{"formula": "Zr6CN2", "sg": "P42/mnm", "xc": "r2SCAN, from the optical spectrum", "ω_p,intra [eV]": 3.12}
{"formula": "Ti3B3N", "sg": "Cmcm", "xc": "r2SCAN", "lowest principal resistivity ρ_min at 300 K (phonon scattering only) [uOhm cm]": 31.83}
{"formula": "AgZnGaTe3", "sg": "C2221", "case": "temperature: 300", "xc": "Boltzmann equation in r2SCAN", "avg. lattice thermal conductivity (LTC) at 300 K with the r2SCAN meta-GGA [W/m·K]": 2.8, "κ_lat along the lowest-conductivity axis (T = 300 K, BTE, r²SCAN) [W/m·K]": 2.33, "highest-to-lowest directional ratio of lattice thermal conductivity κ_l at 300 K obtained by solving the BTE with r2SCAN force constants": 1.33, "r2SCAN BTE mode-averaged phonon linewidth normalized by frequency at 300 K [%]": 2.00, "coherence fraction κ_C/(κ_P + κ_C) at 300 K from r2SCAN BTE calculations [%]": 4.03}
{"formula": "Ba5Sb2O2", "sg": "P4/mmm", "xc": "r2SCAN+rVV10", "remark": "without LO-TO splitting", "maximum zone-center phonon frequency (no LO-TO splitting) [cm-1]": 359}